Calculated properties

gaseous SnCl3(NHtBu), name: (tert-butylamido)trichlorotin | G0W0@ωB97X-D3(BJ)//ωB97X-D3(BJ) | ionisation energy of occupied level 1, counted from the highest, degenerate levels grouped: 9.7 eV
gaseous Zr(OH), name: hydroxozirconium | G0W0@ωB97X-D3(BJ)//ωB97X-D3(BJ) (remark: not checked against measurements) | ionisation energy of occupied level 1, counted from the highest, degenerate levels grouped: 6.0 eV | ionisation energy of occupied level 2, counted from the highest, degenerate levels grouped: 6.5 eV | ionisation energy of occupied level 3, counted from the highest, degenerate levels grouped: 7.1 eV | ionisation energy of occupied level 4, counted from the highest, degenerate levels grouped: 12.7 eV | ionisation energy of occupied level 5, counted from the highest, degenerate levels grouped: 17.4 eV | ionisation energy of occupied level 6, counted from the highest, degenerate levels grouped: 30.4 eV
gaseous BrF3, name: bromine trifluoride | G0W0@ωB97X-D3(BJ)//ωB97X-D3(BJ) | ionisation energy of occupied level 1, counted from the highest, degenerate levels grouped: 12.3 eV | ionisation energy of occupied level 2, counted from the highest, degenerate levels grouped: 14.0 eV | ionisation energy of occupied level 3, counted from the highest, degenerate levels grouped: 14.7 eV | ionisation energy of occupied level 4, counted from the highest, degenerate levels grouped: 15.2 eV | ionisation energy of occupied level 5, counted from the highest, degenerate levels grouped: 15.8 eV | ionisation energy of occupied level 6, counted from the highest, degenerate levels grouped: 16.9 eV
gaseous WCl5, name: tungsten pentachloride | G0W0@ωB97X-D3(BJ)//ωB97X-D3(BJ) (remark: not checked against measurements) | ionisation energy of occupied level 1, counted from the highest, degenerate levels grouped: 8.8 eV | ionisation energy of occupied level 2, counted from the highest, degenerate levels grouped: 11.2 eV | ionisation energy of occupied level 3, counted from the highest, degenerate levels grouped: 11.4 eV | ionisation energy of occupied level 4, counted from the highest, degenerate levels grouped: 11.6 eV | ionisation energy of occupied level 5, counted from the highest, degenerate levels grouped: 11.8 eV | ionisation energy of occupied level 6, counted from the highest, degenerate levels grouped: 12.5 eV
gaseous AlH(OiPr), name: hydrido(isopropoxo)aluminium | G0W0@ωB97X-D3(BJ)//ωB97X-D3(BJ) (remark: not checked against measurements) | ionisation energy of occupied level 1, counted from the highest, degenerate levels grouped: 7.9 eV | ionisation energy of occupied level 2, counted from the highest, degenerate levels grouped: 10.6 eV | ionisation energy of occupied level 3, counted from the highest, degenerate levels grouped: 10.8 eV | ionisation energy of occupied level 4, counted from the highest, degenerate levels grouped: 11.1 eV | ionisation energy of occupied level 5, counted from the highest, degenerate levels grouped: 12.0 eV | ionisation energy of occupied level 6, counted from the highest, degenerate levels grouped: 12.7 eV
gaseous Fe(C4H6), name: (butadiene)iron | G0W0@ωB97X-D3(BJ)//ωB97X-D3(BJ) (remark: not checked against measurements) | ionisation energy of occupied level 1, counted from the highest, degenerate levels grouped: 6.9 eV | ionisation energy of occupied level 2, counted from the highest, degenerate levels grouped: 7.4 eV | ionisation energy of occupied level 3, counted from the highest, degenerate levels grouped: 7.8 eV | ionisation energy of occupied level 4, counted from the highest, degenerate levels grouped: 8.2 eV | ionisation energy of occupied level 5, counted from the highest, degenerate levels grouped: 9.3 eV | ionisation energy of occupied level 6, counted from the highest, degenerate levels grouped: 10.2 eV
gaseous NiF3, name: nickel trifluoride | G0W0@ωB97X-D3(BJ)//ωB97X-D3(BJ) (remark: not checked against measurements) | ionisation energy of occupied level 1, counted from the highest, degenerate levels grouped: 14.2 eV | ionisation energy of occupied level 2, counted from the highest, degenerate levels grouped: 14.3 eV | ionisation energy of occupied level 3, counted from the highest, degenerate levels grouped: 14.3 eV | ionisation energy of occupied level 4, counted from the highest, degenerate levels grouped: 14.9 eV | ionisation energy of occupied level 5, counted from the highest, degenerate levels grouped: 15.2 eV | ionisation energy of occupied level 6, counted from the highest, degenerate levels grouped: 15.4 eV
gaseous CaCl2, name: calcium dichloride | G0W0@ωB97X-D3(BJ)//ωB97X-D3(BJ) | ionisation energy of occupied level 1, counted from the highest, degenerate levels grouped: 11.2 eV
gaseous SbS2, name: antimony disulfide | G0W0@ωB97X-D3(BJ)//ωB97X-D3(BJ) (remark: not checked against measurements) | ionisation energy of occupied level 1, counted from the highest, degenerate levels grouped: 9.3 eV | ionisation energy of occupied level 2, counted from the highest, degenerate levels grouped: 9.7 eV | ionisation energy of occupied level 3, counted from the highest, degenerate levels grouped: 9.9 eV | ionisation energy of occupied level 4, counted from the highest, degenerate levels grouped: 11.1 eV | ionisation energy of occupied level 5, counted from the highest, degenerate levels grouped: 11.5 eV | ionisation energy of occupied level 6, counted from the highest, degenerate levels grouped: 11.9 eV
gaseous LuBr2, name: lutetium dibromide | G0W0@ωB97X-D3(BJ)//ωB97X-D3(BJ) (remark: not checked against measurements) | ionisation energy of occupied level 1, counted from the highest, degenerate levels grouped: 7.3 eV | ionisation energy of occupied level 2, counted from the highest, degenerate levels grouped: 10.7 eV | ionisation energy of occupied level 3, counted from the highest, degenerate levels grouped: 10.9 eV | ionisation energy of occupied level 4, counted from the highest, degenerate levels grouped: 11.3 eV | ionisation energy of occupied level 5, counted from the highest, degenerate levels grouped: 12.2 eV | ionisation energy of occupied level 6, counted from the highest, degenerate levels grouped: 17.3 eV
gaseous BCl3(AsH3), name: (arsine)trichloroboron | G0W0@ωB97X-D3(BJ)//ωB97X-D3(BJ) | ionisation energy of occupied level 1, counted from the highest, degenerate levels grouped: 10.5 eV | ionisation energy of occupied level 2, counted from the highest, degenerate levels grouped: 10.8 eV | ionisation energy of occupied level 3, counted from the highest, degenerate levels grouped: 11.3 eV | ionisation energy of occupied level 4, counted from the highest, degenerate levels grouped: 11.9 eV | ionisation energy of occupied level 5, counted from the highest, degenerate levels grouped: 14.1 eV | ionisation energy of occupied level 6, counted from the highest, degenerate levels grouped: 14.3 eV
gaseous MoH2F2, name: difluorodihydridomolybdenum | G0W0@ωB97X-D3(BJ)//ωB97X-D3(BJ) (remark: not checked against measurements; a ground state's spin is unsure) | ionisation energy of occupied level 1, counted from the highest, degenerate levels grouped: 9.5 eV | ionisation energy of occupied level 2, counted from the highest, degenerate levels grouped: 10.2 eV | ionisation energy of occupied level 3, counted from the highest, degenerate levels grouped: 12.4 eV | ionisation energy of occupied level 4, counted from the highest, degenerate levels grouped: 12.4 eV | ionisation energy of occupied level 5, counted from the highest, degenerate levels grouped: 12.7 eV | ionisation energy of occupied level 6, counted from the highest, degenerate levels grouped: 12.7 eV